In7P4As3 (R3m)
functional: sX-LDA
theoretical energy band gap: 0.4 eV